Computed values

* Sn3GeTe2Se2 (Cm): DFT (r2SCAN) (remark: doubtful: it includes the strain energy of another functional's geometry) formation energy referenced to the R3m phases of Sn3GeTe4 and Sn3GeSe4 13.37 meV/atom